Computed values

## α-Al2O3 (space group R-3c), Al-site Y neighboring Al-site Y, most stable configuration of each charge state
DD-r²SCAN results
remark: the supercell may bias an open shell's anisotropy; not checked against measurements
lowest principal value of the defect elastic dipole, q = +1, Fermi energy at the valence-band maximum (expansion positive): 32.8 eV
intermediate principal value of the elastic dipole tensor (positive = expansive) for charge state +1, Fermi level at the VBM: 47.3 eV
most positive principal value of the elastic dipole tensor for charge state +1, Fermi level pinned at the VBM (positive for an expansive defect): 52.6 eV

## reaction Ru(C6H6)(tmm)* → Ru(C6H6)* + tmm* on Ru(0001) precovered with 7.5 CO per nm², 1.59 nm² cell, tmm: trimethylenemethane
harmonic transition-state theory on RPBE//rev-vdW-DF2 results
remark: the path may rise further; only an estimate, as no saddle converged; may be too fast, as any rise to the separated fragments isn't counted; the reactant is unbound in this method, so this means little
log10 of the rate constant of the forward reaction in s⁻¹ at 200 °C: -41.5
log10 of the rate constant of the forward reaction in s⁻¹ at 300 °C: -32.2
log10 of the rate constant of the forward reaction in s⁻¹ at 400 °C: -25.6

## a 4-atom Bi cluster on hydroxylated monoclinic HfO2(-111), with 2.3 terminal OH and 2.3 bridging OH per nm², lowest form found, unreacted with the surface
DFT-PBEsol results
remark: the same calculation in r2SCAN+rVV10 missed its lab check
average adatom–adatom binding energy per atom of the cluster, isolated-adatom reference (positive = attractive): 1.79 eV
reaction energy for cluster(N) → cluster(N−1) + isolated adatom, all adsorbed: 2.89 eV
binding energy per atom relative to free atoms (positive = bound): 2.51 eV
energy to split into supported clusters of 2 and 2 atoms: 2.36 eV

## amorphous InGaZnO4 with 6.9 OH per nm², C atom (in a molecule with no bond to the surface; bonded to H, N and 2 C; one of 2 alike) of intact adsorbed SiH3(NiPr2), coverage 0.86 per nm²
PBEsol ΔSCF on r²SCAN+rVV10 geometries results
remark: not checked against measurements; one small patch, and a learned potential made the glass; the surface is metastable, as it has a lower form
core-level C 1s binding-energy shift (relative to C bonded to H, N and 2 C in gaseous SiH3(NiPr2)): -0.82 eV

## H loss from adsorbed SiHCl3 to give SiCl3* and H* on the Co/Si termination of CoSi(100) after preadsorption of 4.3 PF3/nm², 1.17 nm² of surface per periodic cell
optB88-vdW//rev-vdW-DF2 results
remark: the same calculation in rev-vdW-DF2 missed its lab check on clean surfaces' barriers
TS energy vs. gas-phase reactant: -0.50 eV

## LaCl3(10-10), reaction La(OH)2* + Cl* + H2O(g) → La(OH)3* + HCl(g) at a top La atom (originally bonded to 8 Cl), 1.96 nm² cell
rev-vdW-DF2//r²SCAN+rVV10 results
remark: not checked against measurements
reaction energy of ligand uptake: 0.55 eV

## a 6-layer stack of WSe2 in AbA BcB AbA BcB CaC BcB stacking, sites lettered from the bottom, anions in capitals
HSE06 on r²SCAN+rVV10 geometries results
remark: not checked against measurements
layer 5 character of the conduction-band minimum (bottom layer = 1): 9 %
layer 6 character of the conduction-band minimum (bottom layer = 1): 3 %

## I loss from TaI5* to give TaI4* and I* on the Al-terminated (110) facet of Al3Ta already carrying 17.2 H adatoms per nm², 1.4 nm² of surface per periodic cell
harmonic transition-state theory on RPBE//rev-vdW-DF2 results
remark: the surface itself rearranges; the search may have missed a lower arrangement of the layer; may include a further rebuilding of the surface; any barrier to entering the layer is left out; may be too fast, as any rise to the separated fragments isn't counted
log10 of the probability of reaction per impinging gas molecule at 300 °C, provided the layer does not block it: -4.6

## amorphous In-Ga-Zn oxide (In:Ga:Zn = 1:2:1), Ga atom (bonded to 4 O; 3.52 Å from the defect) at an O vacancy (charge +2; the missing O was bonded to 1 In and 2 Ga; nearest metals Ga at 2.1 Å, Ga at 2.3 Å, In at 3.2 Å, In at 3.4 Å and Ga at 3.5 Å)
DFT (r2SCAN) results
remark: such values missed their lab check; a learned potential made the glass; the structure isn't a minimum in HSE06; includes a lasting rearrangement of the glass
gallium-71 quadrupolar coupling C_Q: 25.8 MHz
asymmetry parameter η of the electric field gradient tensor: 0.40

## reaction Si(C2H5)(CH3)2-OSiH3 + HF2⁻ (aqueous Si–O cleavage, cluster model for silylated oxides or low-k films), adduct-free direct alternative to the lowest reaction path identified, at 1 M etchant with 3 more explicit waters
r²SCAN-D4/SMD//B3LYP-D4 results
remark: this method missed its lab check
Gibbs energy of activation at 25 °C taken as the largest increase from the reactants or any preceding minimum: 90.7 kJ mol⁻¹

## rutile SnO2, Sn-site Pd, charge -1, spin 1/2, about C2h symmetry, nucleus: Sn with 6 O at 2.05 to 2.08 Å, 3.69 Å from the atom with the most spin, mean of 4 alike
hybrid DFT (HSE06) results
remark: the isotropic part lacks core polarization
smallest-magnitude principal value of the ¹¹⁹Sn hyperfine tensor: -30.9 MHz
intermediate-magnitude principal value of the ¹¹⁹Sn hyperfine tensor: -31.4 MHz
largest-magnitude principal value of the ¹¹⁹Sn hyperfine tensor: -35.1 MHz

## pristine (111) facet of Al, ordered monolayer of the thiol C12H26S (R-SH → RS* + ½ H2, R = dodecyl), coverage 3.63 molecules nm⁻², 1 per surface cell
r²SCAN+rVV10 on rev-vdW-DF2 geometries results
remark: this kind of calculation missed its lab check; such changes were mostly too negative; a thicker slab binds a little more weakly
work function shift relative to the uncoated surface: -0.93 eV